We ran r²SCAN+rVV10 on a β-Ga2O3 film (C2/m phase, (001) orientation, free-standing, 6 cation layers) (Miller indices referred to a 12.2 × 3.0 × 5.8 Å cell, 2×1 surface cell, 2 H2O adsorbed per 37 Å² cell on each surface) (remark: not checked against measurements) and found that its cation interlayer relaxation Δd_1,2 vs. bulk (counted from the surface inward, top and bottom averaged) is -0.2 %, its cation interlayer relaxation Δd_2,3 vs. bulk (counted from the surface inward, top and bottom averaged) is 0.0 % and its cation interlayer relaxation Δd_3,4 vs. bulk (counted from the surface inward, top and bottom averaged) is -0.1 %.

We ran PBE0-D3(BJ) on gaseous ZnH(NMe2) and found that its Zn-H internuclear separation (center-ligand) is 1.502 Å, its Zn-N internuclear separation (center-ligand) is 1.802 Å, its IAO partial charge of the central Zn atom is 1.17 e and its QTAIM charge on the central Zn is 0.87 e.